{"formula": "LaNi2Pt3", "sg": "P6/mmm", "xc": "DFT (r2SCAN)", "mean E_vac for a set of vacancies [eV]": 1.73}
{"formula": "F3O3TcZn", "sg": "Pmn2_1", "xc": "hybrid DFT (HSE06)", "calculated smallest valence-to-conduction band separation at the same k-point [eV]": 4.05, "calculated band gap with SOC [eV]": 3.91}
{"formula": "Pt21Ru3Y8", "sg": "Fm-3m", "xc": "DFT (r2SCAN)", "volume [Å^3/atom]": 17}
{"formula": "Cu2Ge3O8", "sg": "C2/m", "xc": "r²SCAN+U+rVV10", "formation energy [eV atom⁻¹]": -1.5}
{"formula": "NbRuTa2", "sg": "Fm-3m", "case": "(331) face", "xc": "DFT (r2SCAN)", "specific surface energy [J/m²]": 3.0}
{"formula": "Co5Ta", "sg": "Pmmn", "case": "(010) face", "xc": "DFT (r2SCAN)", "specific surface energy [J/m²]": 2.6}
{"formula": "CsNb4Si4Sb4", "sg": "Cmmm", "xc": "r²SCAN+rVV10", "bulk elastic modulus [GPa]": 49}
{"formula": "Ge7HfSc2Te12", "sg": "C2/m", "xc": "r²SCAN+rVV10", "bulk elastic modulus [GPa]": 39}
{"formula": "cadmium pyroniobate", "sg": "I4_1md", "xc": "DFT (r2SCAN)", "formation energy [eV atom⁻¹]": -2.4}
{"formula": "GeLi2MgSe4", "sg": "Pmn2_1", "xc": "hybrid DFT (HSE06)", "calculated band-gap energy [eV]": 2.9}
{"formula": "nickel molybdate", "sg": "P-1", "case": "(001) face", "xc": "r²SCAN+U+rVV10", "remark": "about 1.1 eV more on a face of like energy", "ionisation potential from a semi-local functional [eV]": 6.70, "electron affinity χ from a semilocal functional [eV]": 3.92}
{"formula": "AgF4Y", "sg": "Cm", "xc": "hybrid DFT (HSE06)", "calculated band-gap energy [eV]": 4.8}
{"formula": "TaV4W17PbAs", "sg": "I4mm", "xc": "DFT (r2SCAN)", "net spin moment [μ_B/atom]": 0.0}
{"formula": "CoFe7N2", "sg": "Fm-3m", "case": "(111) face", "xc": "DFT (r2SCAN)", "specific surface energy [J/m²]": 2.1}
{"formula": "calcium iridate", "sg": "Cmcm", "xc": "hybrid DFT (HSE06)", "calculated smallest valence-to-conduction band separation at the same k-point [eV]": 0.72}
{"formula": "As5GaIn4", "sg": "Imm2", "xc": "r²SCAN+rVV10", "bulk elastic modulus [GPa]": 62}
{"formula": "LuS8V6", "sg": "P-3m1", "case": "He_i", "xc": "DFT (r2SCAN)", "interstitial helium binding energy [eV]": -0.67, "volume occupied by a single inserted He atom [Å3]": 4.2, "change in total magnetic moment of the cell on adding one He atom [μB]": 0.00}
{"formula": "Ca2Te3Tl2", "sg": "R-3m", "xc": "DFT (r2SCAN)", "formation energy [eV atom⁻¹]": -1.2}
{"formula": "Ba3K2O4", "sg": "R-3m", "xc": "hybrid DFT (HSE06)", "calculated smallest valence-to-conduction band separation at the same k-point [eV]": 3.80, "calculated band gap with SOC [eV]": 3.52}
{"formula": "Ba5I2O9Ru2", "sg": "P6_3/mmc", "xc": "r²SCAN+rVV10", "formation energy [eV atom⁻¹]": -2.3}
{"formula": "Ra5Sb4Te3", "sg": "P-3m1", "xc": "r²SCAN+rVV10", "bulk elastic modulus [GPa]": 33}
{"formula": "Lu2Mg3O6", "sg": "Cmc21", "xc": "DFT (r2SCAN)", "G-modulus [GPa]": 89, "Young's modulus [GPa]": 224}
{"formula": "Hf2N2Po", "sg": "P6_3/mmc", "xc": "DFT (r2SCAN)", "remark": "with spin-orbit coupling", "formation energy with respect to competing phases [meV/atom]": 87}
{"formula": "Sr14Ni7O27", "sg": "P321", "case": "neutral O vacancy, O-rich", "xc": "DFT (r2SCAN)", "defect formation enthalpy ΔHf [eV]": 1.6}
{"formula": "AlN2Y", "sg": "Pnma", "xc": "DFT (r2SCAN)", "volume [Å^3/atom]": 12}
{"formula": "AgBa2InTe3", "sg": "Cmce", "xc": "r²SCAN+rVV10", "formation energy [eV atom⁻¹]": -1.2}
{"formula": "Ge2Zr5", "sg": "C2/c", "case": "(11-1) face", "xc": "DFT (r2SCAN)", "work function φ [eV]": 3.6}
{"formula": "Ac5InNi2Pd2", "sg": "P2/m", "xc": "DFT (r2SCAN)", "remark": "with most of the surface rearranged", "area-averaged γ of the equilibrium crystal shape (ECS) [J/m²]": 0.76, "Wulff area fraction of the main facet family [%]": 32, "flatness of the crystal's equilibrium form": 1.08, "Wulff shape elongation": 1.04, "sphericity of the equilibrium crystal shape": 0.93, "formation energy at a particle size of 5 nm [eV atom⁻¹]": -0.316}
{"formula": "Al17Gd8Lu4N3O45Si3", "sg": "P1", "xc": "hybrid DFT (HSE06)", "calculated smallest valence-to-conduction band separation at the same k-point [eV]": 4.27, "calculated band gap with SOC [eV]": 4.25}
{"formula": "CoIn3", "sg": "P4_2/mnm", "case": "(101) face, nonmagnetic calculation", "xc": "r²SCAN+rVV10", "specific surface energy [J/m²]": 1.1}
{"formula": "Mn3Nb8O16", "sg": "Pmna", "xc": "DFT (r2SCAN)", "mass density [g/cm³]": 5.92, "N(EF) [per eV per atom]": 0.225}
{"formula": "Sc2Se2Te", "sg": "Fddd", "xc": "r²SCAN+rVV10", "G-modulus [GPa]": 32, "Young's modulus [GPa]": 79}